Computed values

compound  space group  functional  harmonic mean of the directional hole effective masses [mₑ]
Li$_{2}$BaTiO$_{4}$  I-42m  MGGAC  1.415